We ran mBEEF on Ru3Te2 (R32, #155) and found that its D(E) averaged from about 0.2 eV below to about 0.2 eV above EF is 1.097 states/eV per atom.